With DFT (r2SCAN), we obtain for SrPdN (P4₂/mmc, no. 131) a mean atomic volume of 18.7 Å^3/atom.